Calculated properties

- Li3YCo2Zr2N6 [Cm]: r2SCAN bulk modulus 149 GPa
- Li2Lu3HfTa2O11N [P1]: r2SCAN bulk modulus 150 GPa
- chalcopyrite copper aluminium ditelluride: r2SCAN+rVV10 bulk modulus 59 GPa
- LaAlSi2 [P3m1]: r2SCAN bulk modulus 77 GPa
- LuFe2O4 [P2/m]: r2SCAN+U bulk modulus 165 GPa [observed: LuFe2O4 (monoclinic M2 high-pressure form): bulk modulus = 170 GPa (powder, 298 K, high-pressure phase, recoverable at atmospheric pressure, synchrotron XRD)]
- Ba2Ti5ReO14 [R-3m]: r2SCAN+U bulk modulus 184 GPa
- MgTi2CN2 [P-3m1]: r2SCAN bulk modulus 230 GPa
- LiCoRh2F12 [R-3]: r2SCAN+U+rVV10 bulk modulus 39 GPa